First-principles data

Task: estimate the a collision-limit estimate on CCSD(T)//PBE0-D3(BJ) result for the gas-phase reaction SnCl4(NHMe2) → SnCl4 + HNMe2 (remark: not checked against measurements).
Answer: upper bound on log10(k∞/s⁻¹) at 200 °C 9.3, upper bound on log10(k∞/s⁻¹) at 300 °C 10.8 and upper bound on log10(k∞/s⁻¹) at 400 °C 11.9